Relaxed structures from a DFT study of Al(CH3)2Cl adsorbed on Al/Ir-terminated IrAl(110) precovered with 9.8 F per nm²

They can include metastable forms and reference structures, such as a clean host or a free molecule. Learned potentials proposed many of the starting structures, and made any amorphous part.

A slab (Al32F10Ir32), relaxed in rev-vdW-DF2 with the first 32 atoms held:
74
Lattice="10.4141 0 0 -3.4714 9.8185 0 0 0 22.5" pbc="T T F"
Ir 0.868 1.227 6
Al 3.471 1.227 6
Ir 6.075 1.227 6
Al 8.678 1.227 6
Al 0 3.682 6
Ir 2.603 3.682 6
Al 5.207 3.682 6
Ir 7.81 3.682 6
Ir -0.868 6.136 6
Al 1.736 6.136 6
Ir 4.339 6.136 6
Al 6.943 6.136 6
Al -1.736 8.591 6
Ir 0.868 8.591 6
Al 3.471 8.591 6
Ir 6.075 8.591 6
Al 0 0 8.126
Ir 2.603 0 8.126
Al 5.207 0 8.126
Ir 7.81 0 8.126
Ir -0.868 2.455 8.126
Al 1.736 2.455 8.126
Ir 4.339 2.455 8.126
Al 6.943 2.455 8.126
Al -1.736 4.909 8.126
Ir 0.868 4.909 8.126
Al 3.471 4.909 8.126
Ir 6.075 4.909 8.126
Ir -2.603 7.364 8.126
Al 0 7.364 8.126
Ir 2.603 7.364 8.126
Al 5.207 7.364 8.126
Al 3.464 1.229 10.227
Ir 6.064 1.221 10.185
Ir 0.835 1.26 10.202
Al -0.007 3.692 10.216
Ir 2.594 3.687 10.24
Al 5.194 3.675 10.23
Ir 7.792 3.708 10.211
Ir 4.346 6.103 10.227
Ir -0.904 6.169 10.234
Al 1.74 6.155 10.223
Al -1.742 8.608 10.21
Ir 0.835 8.613 10.235
Al 3.497 8.562 10.197
Ir 6.053 8.598 10.215
Al 8.663 1.222 10.282
Al 6.925 6.148 10.251
Ir 7.567 0.009 12.204
Ir 2.368 0.154 12.171
Ir 4.231 2.497 12.189
Ir 9.447 2.618 12.221
Ir 6.074 4.911 12.202
Ir 0.71 5.031 12.165
Ir 2.492 7.508 12.162
Ir 7.601 7.501 12.2
Al 6.92 2.442 12.375
Al 10.26 0.132 12.59
Al 3.373 4.99 12.567
Al -0.063 7.422 12.636
Al 5.015 0.02 12.822
Al 1.746 2.575 12.831
Al -1.743 5.054 12.841
F 4.552 5.657 13.726
F 2.225 4.197 13.86
F -1.297 6.655 13.88
F 0.243 8.818 13.881
F 0.482 2.28 14.035
F 4.337 8.284 13.995
F 5.111 1.266 14.071
F 7.531 4.489 14.057
Al 6.005 7.806 14.159
F 6.513 9.562 14.373
F 6.387 6.994 15.546

A slab (Al32F10Ir32), relaxed in rev-vdW-DF2 with the first 32 atoms held:
74
Lattice="10.4141 0 0 -3.4714 9.8185 0 0 0 22.5" pbc="T T F"
Ir 0.868 1.227 6
Al 3.471 1.227 6
Ir 6.075 1.227 6
Al 8.678 1.227 6
Al 0 3.682 6
Ir 2.603 3.682 6
Al 5.207 3.682 6
Ir 7.81 3.682 6
Ir -0.868 6.136 6
Al 1.736 6.136 6
Ir 4.339 6.136 6
Al 6.943 6.136 6
Al -1.736 8.591 6
Ir 0.868 8.591 6
Al 3.471 8.591 6
Ir 6.075 8.591 6
Al 0 0 8.126
Ir 2.603 0 8.126
Al 5.207 0 8.126
Ir 7.81 0 8.126
Ir -0.868 2.455 8.126
Al 1.736 2.455 8.126
Ir 4.339 2.455 8.126
Al 6.943 2.455 8.126
Al -1.736 4.909 8.126
Ir 0.868 4.909 8.126
Al 3.471 4.909 8.126
Ir 6.075 4.909 8.126
Ir -2.603 7.364 8.126
Al 0 7.364 8.126
Ir 2.603 7.364 8.126
Al 5.207 7.364 8.126
Ir 0.847 1.247 10.181
Al 3.492 1.209 10.223
Al 8.667 1.237 10.238
Ir 6.072 1.255 10.23
Al 0.008 3.694 10.244
Ir 2.58 3.69 10.212
Ir 7.797 3.671 10.214
Al 1.756 6.118 10.224
Al 6.931 6.146 10.238
Ir -0.889 6.156 10.181
Ir 4.337 6.164 10.23
Al -1.728 8.604 10.244
Ir 0.845 8.599 10.212
Ir 6.062 8.581 10.214
Al 5.18 3.697 10.254
Al 3.444 8.606 10.254
Ir 7.687 0.052 12.226
Ir 2.401 0.218 12.183
Ir 9.463 2.543 12.212
Ir 4.117 2.57 12.194
Ir 5.951 4.962 12.226
Ir 0.665 5.128 12.183
Ir 2.381 7.48 12.195
Ir 7.728 7.453 12.212
Al 10.304 0.039 12.373
Al 8.568 4.948 12.373
Al 6.784 2.334 12.715
Al 5.048 7.242 12.714
Al 1.695 2.741 12.81
Al -0.041 7.651 12.81
Al 3.905 4.612 13.797
Al 2.17 9.521 13.797
F 5.42 1.542 13.911
F 7.107 3.658 13.881
F 2.065 4.342 13.924
F 3.684 6.45 13.91
F 5.371 8.566 13.881
F 0.329 9.254 13.923
F 0.523 2.184 14.02
F -1.212 7.094 14.021
F 4.416 4.172 15.316
F 2.681 9.081 15.315

A slab (Al32F10Ir32), relaxed in rev-vdW-DF2 with the first 32 atoms held:
74
Lattice="10.4141 0 0 -3.4714 9.8185 0 0 0 22.5" pbc="T T F"
Ir 0.868 1.227 6
Al 3.471 1.227 6
Ir 6.075 1.227 6
Al 8.678 1.227 6
Al 0 3.682 6
Ir 2.603 3.682 6
Al 5.207 3.682 6
Ir 7.81 3.682 6
Ir -0.868 6.136 6
Al 1.736 6.136 6
Ir 4.339 6.136 6
Al 6.943 6.136 6
Al -1.736 8.591 6
Ir 0.868 8.591 6
Al 3.471 8.591 6
Ir 6.075 8.591 6
Al 0 0 8.126
Ir 2.603 0 8.126
Al 5.207 0 8.126
Ir 7.81 0 8.126
Ir -0.868 2.455 8.126
Al 1.736 2.455 8.126
Ir 4.339 2.455 8.126
Al 6.943 2.455 8.126
Al -1.736 4.909 8.126
Ir 0.868 4.909 8.126
Al 3.471 4.909 8.126
Ir 6.075 4.909 8.126
Ir -2.603 7.364 8.126
Al 0 7.364 8.126
Ir 2.603 7.364 8.126
Al 5.207 7.364 8.126
Ir 0.861 1.214 10.174
Al 3.476 1.205 10.227
Al 8.678 1.224 10.231
Al 0.013 3.691 10.226
Ir 2.659 3.66 10.187
Ir 7.836 3.669 10.206
Ir -0.837 6.118 10.223
Al 1.748 6.132 10.195
Ir 4.359 6.12 10.215
Al 6.925 6.149 10.209
Al -1.757 8.567 10.214
Ir 6.079 8.594 10.225
Ir 6.056 1.231 10.274
Al 5.223 3.704 10.271
Ir 0.884 8.588 10.265
Al 3.502 8.588 10.276
Ir -0.682 2.364 12.171
Ir 4.337 2.429 12.222
Ir 1.122 4.804 12.16
Ir 6.347 4.834 12.203
Ir -2.456 7.182 12.174
Ir 2.767 7.196 12.206
Ir -0.873 9.719 12.159
Ir 4.459 9.779 12.251
Al 1.789 2.385 12.379
Al 7.036 2.479 12.521
Al 0.043 7.31 12.626
Al 1.776 9.604 12.623
Al -1.52 4.879 12.817
Al 3.749 5.001 12.849
Al 6.891 9.615 12.804
Al 4.755 7.713 13.804
F 1.208 8.147 13.832
F 4.937 0.955 13.889
F 7.341 1.477 13.924
F -0.195 5.907 13.869
F 6.591 8.014 13.929
F 1.147 0.336 13.998
F 8.935 3.61 14.03
F 5.126 5.877 13.95
F 3.55 3.756 14.073
F 4.175 8.066 15.323

A slab (Al32F10Ir32), relaxed in rev-vdW-DF2 with the first 32 atoms held:
74
Lattice="10.4141 0 0 -3.4714 9.8185 0 0 0 22.5" pbc="T T F"
Ir 0.868 1.227 6
Al 3.471 1.227 6
Ir 6.075 1.227 6
Al 8.678 1.227 6
Al 0 3.682 6
Ir 2.603 3.682 6
Al 5.207 3.682 6
Ir 7.81 3.682 6
Ir -0.868 6.136 6
Al 1.736 6.136 6
Ir 4.339 6.136 6
Al 6.943 6.136 6
Al -1.736 8.591 6
Ir 0.868 8.591 6
Al 3.471 8.591 6
Ir 6.075 8.591 6
Al 0 0 8.126
Ir 2.603 0 8.126
Al 5.207 0 8.126
Ir 7.81 0 8.126
Ir -0.868 2.455 8.126
Al 1.736 2.455 8.126
Ir 4.339 2.455 8.126
Al 6.943 2.455 8.126
Al -1.736 4.909 8.126
Ir 0.868 4.909 8.126
Al 3.471 4.909 8.126
Ir 6.075 4.909 8.126
Ir -2.603 7.364 8.126
Al 0 7.364 8.126
Ir 2.603 7.364 8.126
Al 5.207 7.364 8.126
Ir 0.86 1.216 10.183
Al 3.451 1.232 10.207
Al 8.679 1.23 10.231
Al 0.025 3.671 10.231
Ir 2.631 3.673 10.164
Ir 7.811 3.679 10.231
Ir -0.833 6.102 10.232
Al 1.748 6.144 10.207
Ir 4.365 6.135 10.195
Al 6.934 6.147 10.215
Al -1.76 8.569 10.198
Ir 6.07 8.589 10.225
Ir 6.056 1.232 10.284
Al 5.212 3.687 10.292
Ir 0.883 8.589 10.253
Al 3.495 8.591 10.275
Ir -0.844 9.724 12.118
Ir -0.659 2.367 12.173
Ir 4.122 2.451 12.228
Ir 1.116 4.782 12.162
Ir 6.279 4.919 12.236
Ir -2.448 7.22 12.167
Ir 2.799 7.217 12.212
Ir 4.44 9.795 12.234
Al 6.914 2.535 12.482
Al 3.662 4.891 12.473
Al 0.079 7.294 12.603
Al 1.778 9.671 12.636
Al 6.933 9.702 12.686
Al -1.544 4.897 12.784
Al 1.674 2.385 13.277
Al 4.83 7.711 13.811
F 1.206 8.195 13.808
F 1.241 0.595 13.941
F 4.819 1.016 13.891
F 7.243 1.505 13.858
F -0.244 5.92 13.858
F 6.655 8.255 13.915
F 8.848 3.614 13.977
F 5.377 6.013 14
F 1.863 3.062 14.801
F 4.2 8.175 15.28

A slab (Al33C2ClF10H6Ir32), relaxed in rev-vdW-DF2 with the first 32 atoms held:
84
Lattice="10.4141 0 0 -3.4714 9.8185 0 0 0 25" pbc="T T F"
Ir 0.868 1.227 6
Al 3.471 1.227 6
Ir 6.075 1.227 6
Al 8.678 1.227 6
Al 0 3.682 6
Ir 2.603 3.682 6
Al 5.207 3.682 6
Ir 7.81 3.682 6
Ir -0.868 6.136 6
Al 1.736 6.136 6
Ir 4.339 6.136 6
Al 6.943 6.136 6
Al -1.736 8.591 6
Ir 0.868 8.591 6
Al 3.471 8.591 6
Ir 6.075 8.591 6
Al 0 0 8.126
Ir 2.603 0 8.126
Al 5.207 0 8.126
Ir 7.81 0 8.126
Ir -0.868 2.455 8.126
Al 1.736 2.455 8.126
Ir 4.339 2.455 8.126
Al 6.943 2.455 8.126
Al -1.736 4.909 8.126
Ir 0.868 4.909 8.126
Al 3.471 4.909 8.126
Ir 6.075 4.909 8.126
Ir -2.603 7.364 8.126
Al 0 7.364 8.126
Ir 2.603 7.364 8.126
Al 5.207 7.364 8.126
Ir 0.831 1.234 10.22
Al 3.466 1.24 10.191
Ir 7.818 3.647 10.238
Ir 2.571 3.7 10.198
Al 5.168 3.685 10.209
Ir -0.856 6.135 10.165
Al 1.765 6.146 10.185
Al 6.938 6.138 10.236
Ir 4.362 6.157 10.228
Ir 0.868 8.613 10.203
Ir 6.073 8.587 10.23
Ir 6.084 1.241 10.279
Al 8.697 1.236 10.307
Al 0.005 3.664 10.266
Al -1.728 8.567 10.25
Al 3.478 8.595 10.257
Ir 2.522 0.135 12.137
Ir 0.815 5.091 12.147
Ir 4.111 2.595 12.165
Ir 5.934 4.878 12.162
Ir -2.47 7.239 12.215
Ir 2.403 7.426 12.17
Ir 4.421 9.739 12.3
Ir -0.762 2.495 12.43
Al -1.708 4.866 12.354
Al -3.447 9.749 12.497
Al 6.955 2.276 12.61
Al 1.726 9.795 12.581
Al 5.107 7.244 12.73
Al 1.746 2.628 12.894
Al -0.065 7.44 13.191
F 5.458 1.42 13.694
F 6.751 3.549 13.818
Al 3.908 4.646 13.817
F 2.103 4.538 13.939
F 3.804 6.51 13.946
F 0.459 9.17 13.889
F 6.373 7.383 13.958
C -1.119 3.666 14.339
H 8.764 4.656 14.344
F -3.088 9.706 14.322
Cl 7.906 0.203 14.723
F 1.541 2.15 14.653
F -0.163 6.723 14.719
H -0.176 3.957 14.827
Al -0.185 1.481 14.915
H 8.633 3.144 15.051
F 4.421 4.189 15.331
C -0.417 1.662 16.833
H 8.959 1.852 17.136
H 0.215 2.471 17.23
H -0.103 0.722 17.314

A slab (Al33C2ClF10H6Ir32), relaxed in rev-vdW-DF2 with the first 32 atoms held:
84
Lattice="10.4141 0 0 -3.4714 9.8185 0 0 0 25" pbc="T T F"
Ir 0.868 1.227 6
Al 3.471 1.227 6
Ir 6.075 1.227 6
Al 8.678 1.227 6
Al 0 3.682 6
Ir 2.603 3.682 6
Al 5.207 3.682 6
Ir 7.81 3.682 6
Ir -0.868 6.136 6
Al 1.736 6.136 6
Ir 4.339 6.136 6
Al 6.943 6.136 6
Al -1.736 8.591 6
Ir 0.868 8.591 6
Al 3.471 8.591 6
Ir 6.075 8.591 6
Al 0 0 8.126
Ir 2.603 0 8.126
Al 5.207 0 8.126
Ir 7.81 0 8.126
Ir -0.868 2.455 8.126
Al 1.736 2.455 8.126
Ir 4.339 2.455 8.126
Al 6.943 2.455 8.126
Al -1.736 4.909 8.126
Ir 0.868 4.909 8.126
Al 3.471 4.909 8.126
Ir 6.075 4.909 8.126
Ir -2.603 7.364 8.126
Al 0 7.364 8.126
Ir 2.603 7.364 8.126
Al 5.207 7.364 8.126
Ir 0.869 1.189 10.238
Al 3.462 1.237 10.175
Ir 6.053 1.249 10.2
Al 8.683 1.232 10.206
Ir 2.606 3.699 10.19
Al 5.204 3.69 10.236
Ir 7.829 3.675 10.18
Ir -0.871 6.136 10.173
Al 1.745 6.148 10.219
Al 6.957 6.139 10.228
Ir 0.829 8.6 10.208
Al 3.433 8.592 10.2
Al 0.03 3.643 10.304
Ir 4.363 6.143 10.273
Al -1.727 8.568 10.315
Ir 6.094 8.582 10.269
Ir 7.627 0.048 12.132
Ir 4.244 2.458 12.132
Ir 2.706 0.11 12.19
Ir 9.351 2.454 12.221
Ir 6.202 4.803 12.194
Ir 0.893 4.953 12.221
Ir 2.514 7.467 12.184
Ir -2.515 7.208 12.314
Al -1.636 4.837 12.445
Al 5.243 7.381 12.496
Al -3.359 9.683 12.539
Al 6.816 2.392 12.667
Al 0.035 7.352 12.744
Al 3.465 4.996 12.754
F -0.039 1.155 13.739
F 2.401 2.004 13.735
F 5.605 8.802 13.653
F 4.532 6.297 13.785
Al 2.42 9.72 13.939
F 0.674 9.806 13.907
Al 1.542 3.487 14.126
F 6.11 1.732 14.275
F 3.138 4.329 14.465
F 0.074 7.333 14.57
Cl 7.543 6.838 14.749
F 2.881 8.926 15.329
H 1.797 0.196 15.496
F 0.655 3.398 15.526
Al -1.013 7.563 16.028
C -1.301 9.457 16.367
H 3.104 0.129 16.689
H -0.515 5.157 16.808
H -2.036 9.593 17.177
C -0.663 6.132 17.293
H 0.246 6.353 17.875
H -1.49 6.032 18.014

A slab (Al33C2ClF10H6Ir32), relaxed in rev-vdW-DF2 with the first 32 atoms held:
84
Lattice="10.4141 0 0 -3.4714 9.8185 0 0 0 25" pbc="T T F"
Ir 0.868 1.227 6
Al 3.471 1.227 6
Ir 6.075 1.227 6
Al 8.678 1.227 6
Al 0 3.682 6
Ir 2.603 3.682 6
Al 5.207 3.682 6
Ir 7.81 3.682 6
Ir -0.868 6.136 6
Al 1.736 6.136 6
Ir 4.339 6.136 6
Al 6.943 6.136 6
Al -1.736 8.591 6
Ir 0.868 8.591 6
Al 3.471 8.591 6
Ir 6.075 8.591 6
Al 0 0 8.126
Ir 2.603 0 8.126
Al 5.207 0 8.126
Ir 7.81 0 8.126
Ir -0.868 2.455 8.126
Al 1.736 2.455 8.126
Ir 4.339 2.455 8.126
Al 6.943 2.455 8.126
Al -1.736 4.909 8.126
Ir 0.868 4.909 8.126
Al 3.471 4.909 8.126
Ir 6.075 4.909 8.126
Ir -2.603 7.364 8.126
Al 0 7.364 8.126
Ir 2.603 7.364 8.126
Al 5.207 7.364 8.126
Ir 0.819 1.248 10.214
Al 3.463 1.224 10.197
Ir 7.821 3.649 10.228
Ir 2.59 3.689 10.159
Al 5.186 3.694 10.192
Ir -0.873 6.146 10.202
Al 1.735 6.138 10.225
Al 6.914 6.124 10.249
Ir 4.344 6.161 10.223
Al -1.706 8.583 10.235
Ir 0.886 8.593 10.22
Al 3.495 8.609 10.238
Ir 6.092 8.573 10.229
Ir 6.076 1.248 10.289
Al 8.688 1.234 10.301
Al 0.014 3.673 10.262
Ir 2.478 0.139 12.133
Ir 4.103 2.597 12.121
Ir 1.046 4.893 12.219
Ir 5.904 4.877 12.163
Ir -2.56 7.338 12.179
Ir 2.473 7.41 12.202
Al -1.679 4.891 12.276
Ir 4.413 9.758 12.289
Ir -0.815 2.517 12.416
Al 10.411 0.001 12.553
Al 1.649 9.757 12.578
Al 6.896 2.276 12.657
Al 5.148 7.289 12.706
Al 1.701 2.492 12.877
Al 3.489 4.885 13.298
F 5.412 1.382 13.69
F -1.064 6.937 13.848
F 6.635 3.544 13.86
Al 0.649 7.33 13.902
F 3.873 6.632 13.952
F 6.393 7.442 13.955
F 0.424 9.144 14.026
C -1.179 3.827 14.244
H 8.613 4.765 14.235
F -3.136 9.776 14.397
Cl 7.862 0.257 14.721
F 1.451 2.254 14.67
H -0.237 4.169 14.701
F 3.472 4.181 14.825
Al -0.263 1.559 14.925
H 8.626 3.301 14.998
F 1.146 6.696 15.361
C -0.561 1.876 16.817
H 8.8 2.047 17.08
H 0.033 2.731 17.171
H -0.227 0.985 17.375

A slab (Al33C2ClF10H6Ir32), relaxed in rev-vdW-DF2 with the first 32 atoms held:
84
Lattice="10.4141 0 0 -3.4714 9.8185 0 0 0 25" pbc="T T F"
Ir 0.868 1.227 6
Al 3.471 1.227 6
Ir 6.075 1.227 6
Al 8.678 1.227 6
Al 0 3.682 6
Ir 2.603 3.682 6
Al 5.207 3.682 6
Ir 7.81 3.682 6
Ir -0.868 6.136 6
Al 1.736 6.136 6
Ir 4.339 6.136 6
Al 6.943 6.136 6
Al -1.736 8.591 6
Ir 0.868 8.591 6
Al 3.471 8.591 6
Ir 6.075 8.591 6
Al 0 0 8.126
Ir 2.603 0 8.126
Al 5.207 0 8.126
Ir 7.81 0 8.126
Ir -0.868 2.455 8.126
Al 1.736 2.455 8.126
Ir 4.339 2.455 8.126
Al 6.943 2.455 8.126
Al -1.736 4.909 8.126
Ir 0.868 4.909 8.126
Al 3.471 4.909 8.126
Ir 6.075 4.909 8.126
Ir -2.603 7.364 8.126
Al 0 7.364 8.126
Ir 2.603 7.364 8.126
Al 5.207 7.364 8.126
Ir 0.906 1.194 10.215
Al 3.483 1.242 10.192
Al 8.692 1.215 10.188
Ir 6.077 1.255 10.217
Ir 2.609 3.704 10.216
Al 5.214 3.686 10.203
Ir 7.822 3.672 10.224
Ir -0.905 6.147 10.209
Al 1.715 6.134 10.236
Al 6.945 6.131 10.22
Ir 4.323 6.161 10.22
Ir 0.833 8.602 10.209
Al 3.451 8.626 10.241
Ir 6.109 8.558 10.192
Al 0.039 3.674 10.273
Al -1.735 8.584 10.337
Ir 4.269 2.523 12.123
Ir 5.942 4.96 12.145
Ir 2.713 0.134 12.199
Ir -0.816 2.381 12.199
Ir 0.716 5.043 12.216
Ir 2.445 7.508 12.177
Ir 4.412 9.799 12.199
Ir 7.726 7.283 12.335
Al 8.648 4.824 12.462
Al 6.989 2.391 12.579
Al 3.448 5.033 12.641
Al 5.117 7.393 12.557
Al -3.438 9.776 12.608
Al -0.082 7.432 12.7
F 7.553 3.885 13.731
F 2.351 1.806 13.848
F 2.267 4.489 13.828
F 4.012 6.563 13.842
F 0.755 9.702 13.843
Al 2.52 9.719 13.89
F 5.937 1.793 13.999
Al 0.668 2.131 14.181
F 0.308 0.335 14.405
F -0.025 7.3 14.523
Cl 7.409 7.031 14.761
F 2.945 9.177 15.406
F 0.356 2.928 15.599
H 2.657 0.167 15.896
Al -1.025 7.418 16.051
H -0.839 4.869 16.449
C -1.022 9.255 16.69
C -0.837 5.777 17.069
H -1.981 9.527 17.157
H -0.239 9.377 17.457
H 0.112 5.784 17.631
H -1.649 5.681 17.808

A slab (Al33C2ClF10H6Ir32), relaxed in rev-vdW-DF2 with the first 32 atoms held:
84
Lattice="10.4141 0 0 -3.4714 9.8185 0 0 0 25" pbc="T T F"
Ir 0.868 1.227 6
Al 3.471 1.227 6
Ir 6.075 1.227 6
Al 8.678 1.227 6
Al 0 3.682 6
Ir 2.604 3.682 6
Al 5.207 3.682 6
Ir 7.81 3.682 6
Ir -0.868 6.136 6
Al 1.736 6.136 6
Ir 4.339 6.136 6
Al 6.943 6.136 6
Al -1.736 8.591 6
Ir 0.868 8.591 6
Al 3.471 8.591 6
Ir 6.075 8.591 6
Al 0 0 8.126
Ir 2.604 0 8.126
Al 5.207 0 8.126
Ir 7.81 0 8.126
Ir -0.868 2.455 8.126
Al 1.736 2.455 8.126
Ir 4.339 2.455 8.126
Al 6.943 2.455 8.126
Al -1.736 4.909 8.126
Ir 0.868 4.909 8.126
Al 3.471 4.909 8.126
Ir 6.075 4.909 8.126
Ir -2.604 7.364 8.126
Al 0 7.364 8.126
Ir 2.604 7.364 8.126
Al 5.207 7.364 8.126
Ir 0.863 1.244 10.188
Al 3.497 1.214 10.204
Ir 6.072 1.25 10.235
Al 8.67 1.221 10.221
Al 0.003 3.698 10.23
Ir 2.575 3.691 10.218
Al 5.181 3.705 10.247
Ir 7.79 3.672 10.231
Al 1.746 6.117 10.233
Al 6.926 6.149 10.234
Ir -0.906 6.161 10.197
Ir 4.325 6.167 10.208
Ir 0.862 8.592 10.216
Ir 6.081 8.578 10.177
Al -1.721 8.605 10.256
Al 3.451 8.602 10.281
Ir 2.488 0.216 12.178
Ir 9.478 2.518 12.185
Ir 4.151 2.563 12.179
Ir 5.879 5.039 12.209
Ir 0.618 5.101 12.19
Ir 2.419 7.433 12.22
Ir 7.69 7.451 12.222
Ir 4.403 9.773 12.242
Al 10.396 0.041 12.4
Al 8.499 4.909 12.442
Al 6.852 2.361 12.593
Al 1.71 2.712 12.766
Al -0.026 7.629 12.768
Al 5.071 7.306 13.019
F 5.648 1.551 13.847
F 7.331 3.769 13.752
Al 3.859 4.564 13.783
Al 2.267 9.491 13.774
F 0.521 2.034 13.931
F 2.02 4.2 13.945
F 0.436 9.319 13.898
F 3.47 6.341 13.951
F -1.164 7.16 14.034
F 5.545 7.621 14.713
F 4.456 4.118 15.273
F 2.819 9.124 15.296
H -2.219 9.131 15.369
H 8.131 5.881 15.782
H 10.294 0.324 15.979
C -2.932 9.287 16.195
H 6.557 5.111 16.256
Al 6.361 7.656 16.407
C 7.291 5.896 16.491
H -2.367 9.496 17.114
H 7.671 5.752 17.512
Cl 4.742 7.816 17.78

A slab (Al32F10Ir32), relaxed in rev-vdW-DF2 with the first 32 atoms held:
74
Lattice="10.4141 0 0 -3.4714 9.8185 0 0 0 25" pbc="T T F"
Ir 0.868 1.227 6
Al 3.471 1.227 6
Ir 6.075 1.227 6
Al 8.678 1.227 6
Al 0 3.682 6
Ir 2.603 3.682 6
Al 5.207 3.682 6
Ir 7.81 3.682 6
Ir -0.868 6.136 6
Al 1.736 6.136 6
Ir 4.339 6.136 6
Al 6.943 6.136 6
Al -1.736 8.591 6
Ir 0.868 8.591 6
Al 3.471 8.591 6
Ir 6.075 8.591 6
Al 0 0 8.126
Ir 2.603 0 8.126
Al 5.207 0 8.126
Ir 7.81 0 8.126
Ir -0.868 2.455 8.126
Al 1.736 2.455 8.126
Ir 4.339 2.455 8.126
Al 6.943 2.455 8.126
Al -1.736 4.909 8.126
Ir 0.868 4.909 8.126
Al 3.471 4.909 8.126
Ir 6.075 4.909 8.126
Ir -2.603 7.364 8.126
Al 0 7.364 8.126
Ir 2.603 7.364 8.126
Al 5.207 7.364 8.126
Ir 0.863 1.217 10.144
Al 3.444 1.241 10.241
Al 8.699 1.205 10.214
Ir 2.576 3.711 10.201
Al 5.188 3.698 10.21
Ir -0.862 6.131 10.184
Al 6.957 6.135 10.203
Al 1.748 6.152 10.226
Ir 4.332 6.157 10.217
Ir 0.831 8.64 10.231
Al 3.457 8.59 10.214
Ir 6.099 8.557 10.21
Ir 6.059 1.252 10.267
Ir 7.836 3.637 10.259
Al 0.024 3.689 10.258
Al -1.738 8.583 10.271
Ir 4.448 9.718 12.145
Ir 2.285 0.187 12.209
Ir -0.627 2.295 12.183
Ir 4.179 2.625 12.178
Ir 5.997 4.949 12.155
Ir 0.776 5.08 12.204
Ir -2.471 7.212 12.206
Ir 2.403 7.506 12.174
Al 6.999 2.416 12.522
Al 8.708 4.794 12.492
Al 5.163 0.117 12.566
Al 5.146 7.299 12.696
Al 1.807 2.681 13.142
Al -0.035 7.572 13.132
Al 6.819 9.696 13.245
F 7.844 3.577 13.742
F 6.028 1.376 13.753
Al 4.029 4.738 13.803
F 2.226 4.595 13.936
F 6.442 7.903 13.939
F 0.526 9.324 13.873
F 3.901 6.613 13.967
F -0.204 6.851 14.645
F 9.885 0.608 14.707
F 1.903 2.123 14.722
F 4.723 4.265 15.235
